We ran r²SCAN on CaY(BO3)(CO3) [P2/c, monoclinic] and found that its shear modulus is 35 GPa and its Young's modulus is 93 GPa. When Zn8Se7S [F-43m, cubic] is calculated with r²SCAN, the shear modulus is 31 GPa and the Young's modulus is 80 GPa. When the hafnium zinc nitride Hf4ZnN2 [Cmcm, orthorhombic] is calculated with r²SCAN, the shear modulus is 119 GPa and the Young's modulus is 297 GPa. Experimentally, In2O3 (phase not stated) has a Young's modulus of 160.03 GPa (film, 298 K, crystallised by plasma bombardment at -800 V bias, on glass, 30 nm indentation depth, nanoindentation). When bixbyite indium sesquioxide is calculated with r2SCAN+rVV10, the shear modulus is 64 GPa and the Young's modulus is 172 GPa. We ran r²SCAN on TlZnBO3 [P-1, triclinic] and found that its shear modulus is 14 GPa and its Young's modulus is 33 GPa. We ran r²SCAN on Zn4Al6S13 [I-43m] and found that its shear modulus is 24 GPa and its Young's modulus is 65 GPa. When FeRh3 intermetallic [Pm-3m, cubic] is calculated with r²SCAN, the shear modulus is 124 GPa and the Young's modulus is 318 GPa. When the cesium iridium oxide CsIrO3 [P63/mmc, hexagonal] is calculated with r²SCAN, the shear modulus is 16 GPa and the Young's modulus is 42 GPa. We ran r²SCAN on the strontium ruthenium silicide SrRuSi [P4/nmm, tetragonal] and found that its shear modulus is 29 GPa and its Young's modulus is 67 GPa. We ran r²SCAN on NiPt2Be3 intermetallic [P-3m1, trigonal] and found that its shear modulus is 39 GPa and its Young's modulus is 111 GPa. We ran r²SCAN on Na7O2(PO4) [P21] and found that its shear modulus is 26 GPa and its Young's modulus is 67 GPa. When RaCu9Al4 intermetallic [I4/mcm, tetragonal] is calculated with r²SCAN, the shear modulus is 44 GPa and the Young's modulus is 116 GPa.